First-principles data

We ran LAK on r2SCAN geometries on an O atom (bonded to 4 Zn; 2.83 Å from the defect) at interstitial H (charge -1; as H on metal; nearest metals Zn at 1.7 Å, Zn at 1.7 Å, Zn at 2.6 Å, Zn at 2.8 Å and Zn at 3.3 Å) in amorphous InGaZnO4 (remark: such values missed their lab check; a learned potential made the glass; usually not the lowest form at this charge; includes a lasting rearrangement of the glass) and found that its quadrupole coupling C_Q of ¹⁷O is 2.69 MHz.